Compound & Space group & System & Theory & Remark & Result & measured \\
\hline
Ba$_2$PdO$_3$ & Immm, #71 & - & r²SCAN & - & maximum first-shell bond length around palladium 2.060 Å & - \\
tin & Imma, #74 & - & PBE & - & density ρ 6.949 g cm⁻³; average nearest-neighbor distance 3.077 Å; lattice constant a 5.745 Å; unit-cell parameter b 6.116 Å; c 3.229 Å; closest interatomic contact involving tin 3.077 Å & Sn (white tin (β, body-centred tetragonal), I41/amd): density 7.3 g/cm³ \\
BaPbO$_2$S & P4/mmm, #123 & - & PBE+D3 & - & mean atomic volume 21.0 Å³/atom & - \\
2H-gallium arsenide & - & +3% isotropic strain within the (0001) plane & GFN1-xTB (tight binding) & - & lowest optical-branch frequency at the BZ center (negative for an imaginary mode) 48.97 1/cm & - \\
ordered AlSb$_{0.5}$As$_{0.5}$ & P-4m2, #115 & - & LDA & - & lowest optical-branch frequency at the BZ center (negative for an imaginary mode) 75.78 1/cm & - \\
PbAgOF & P4/nmm, #129 & - & PBE & - & lattice constant a 3.848 Å; c 8.660 Å; density ρ 9.066 g cm⁻³; average nearest-neighbor distance 2.516 Å & - \\
BiYO$_2$Te & I4mm, #107 & +2.4% [100] uniaxial strain & PBE+D3(BJ) & - & calculated energy band gap 0.68 eV & - \\
MoReS$_4$ & - & sheet & PBE & - & WF 4.49 eV & - \\
wurtzite CdS & P63mc & +2% biaxial strain in the (10-10) plane, other dimensions held & vdW-DF-cx & - & lowest optical-branch frequency at the BZ center (negative for an imaginary mode) 35.71 1/cm & - \\
SnSi$_{13}$ & R3, #146 & - & GFN1-xTB (tight binding) & - & CBM effective mass 0.40 m_0 & - \\
HfZrO3Te & Pmm2 & - & PBEsol & - & bulk modulus K 40 GPa & - \\
HfVNi$_6$ & P-6m2, #187 & - & MACE-MPA-0 (machine-learned potential) & - & elastic stiffness coefficient c$_{44}$ 69.70 GPa; Poisson's ratio (Voigt–Reuss–Hill average) 0.314; polycrystalline longitudinal sound velocity 5.469 km/s; shear sound speed (polycrystalline) 2.850 km/s; Debye temperature Θ$_D$ from the average sound velocity 413.9 K & - \\
ScGaAl$_2$O$_6$ & R3, #146 & +3.6% biaxial strain in (10-10), no Poisson relaxation & CHGNet 0.3.0 (machine-learned potential) & - & E(ε) − E(0) 27.67 meV atom⁻¹; direction-averaged in-plane stress σ$_{ip}$ (positive for tension) 11.47 GPa & - \\
Nb5Si3 & P63/mcm & -2% biaxial strain in the (11-20) plane & LDA & doubtful: the average over energy may be far from the value at the Fermi level itself, and can even change the other way & near-Fermi-level density of states (DOS, window half-width ≈ 0.4 eV) 0.684 states/eV per atom & - \\
ordered Sn$_{0.5}$Ge$_{0.5}$O$_2$ & Cmmm, #65 & external pressure of 5 GPa & rev-vdW-DF2 & - & mean atomic volume 11.0 Å³/atom & - \\
Fe$_2$Hg$_2$Zn$_9$ & I-43m, #217 & - & PBE & - & lattice constant a 9.295 Å & - \\
ordered Hf$_{0.75}$Zr$_{0.25}$O$_2$ & P-42m, #111 & -2.4% isotropic strain within the (001) plane & PET-MAD-S 1.6+D3(BJ) (machine-learned potential) & without LO-TO splitting & maximum zone-center phonon frequency (no LO-TO splitting) 772 1/cm & - \\
NaAsF$_4$ & R-3m, #166 & - & PET-MAD-S 1.6+D3(BJ) (machine-learned potential) & - & modulus of rigidity (Hill average) 20.71 GPa; Hill-averaged Young's modulus 56.42 GPa; elastic stiffness coefficient c$_{11}$ 106.4 GPa; elastic stiffness coefficient c$_{12}$ 72.06 GPa; elastic stiffness coefficient c$_{13}$ 47.35 GPa; elastic stiffness coefficient c$_{33}$ 82.70 GPa & - \\
InAl$_2$P$_2$Sb & P3m1, #156 & - & PBEsol & - & directionally averaged hole effective mass (harmonic mean) 0.216 m_0; modulus of rigidity (Hill average) 33.82 GPa; Hill-averaged Young's modulus 86.71 GPa; elastic stiffness coefficient c$_{11}$ 117.5 GPa; elastic stiffness coefficient c$_{12}$ 42.97 GPa & - \\
ordered Sc$_{0.6}$Al$_{0.4}$N & C2/m, #12 & - & PET-OMAD-S (machine-learned potential) & - & E$_f$ -1.72 eV per atom & - \\
RhCo & P-6m2, #187 & -1% isotropic strain within the (0001) plane & MS2 & - & magnetization M 1.33 μB per atom & - \\
Zn$_3$GeSe$_4$ & - & sheet & PBE & - & calculated energy band gap 0.00 eV & - \\
MoPtSe$_4$ & Cmmm, #65 & - & r2SCAN+rVV10 & - & magnetization M 0.17 μB per atom & - \\
Li$_9$Sn$_4$ & P6$_3$/mmc, #194 & +1.6% isotropic strain within the (0001) plane & PBE & - & near-Fermi-level density of states (DOS, window half-width ≈ 0.4 eV) 0.238 states/eV per atom; E(ε) − E(0) 2.126 meV atom⁻¹; direction-averaged in-plane stress σ$_{ip}$ (positive for tension) 1.261 GPa & - \\
Co$_3$NiGe$_4$ & R3, #146 & -0.8% isotropic strain within the (0001) plane & PBEsol & - & calculated energy band gap 0.00 eV & - \\
NbMoAl6 & Cmmm & - & MACE-MPA-0 (machine-learned potential) & - & modulus of rigidity (Hill average) 93.87 GPa; Hill-averaged Young's modulus 233.6 GPa; Poisson's ratio (Voigt–Reuss–Hill average) 0.244; polycrystalline longitudinal sound velocity 7.582 km/s; shear sound speed (polycrystalline) 4.412 km/s; Debye temperature Θ$_D$ from the average sound velocity 589.6 K & - \\
GeSi7 & P3m1 & - & PBEsol & - & mean atomic volume 20.3 Å³/atom & - \\
ordered Sn$_{0.5}$Ge$_{0.5}$Se$_{0.5}$Te$_{0.5}$ & R3m, #160 & - & LDA & - & lowest optical-branch frequency at the BZ center (negative for an imaginary mode) 69.46 1/cm & - \\
YSc$_2$N$_3$ & I4/mmm, #139 & +2.4% isotropic strain within the (001) plane & r²SCAN & - & E(ε) − E(0) 16.55 meV atom⁻¹; direction-averaged in-plane stress σ$_{ip}$ (positive for tension) 8.595 GPa & - \\
ordered Cd$_{0.5}$Zn$_{0.5}$S & P3m1, #156 & +1% isotropic strain within the (0001) plane & Stillinger-Weber (force field) & - & E(ε) − E(0) 2.129 meV atom⁻¹; direction-averaged in-plane stress σ$_{ip}$ (positive for tension) 1.523 GPa & - \\
ilmenite-type MnSnO3 & R-3 & - & HSE06 & doubtful: the step to a band edge, which was taken from another method's bands, may not hold here & calculated energy band gap 2.16 eV & - \\
inverse spinel magnesium orthostannate & Imma, #74 & - & PBE & - & mean atomic volume 12.0 Å³/atom & - \\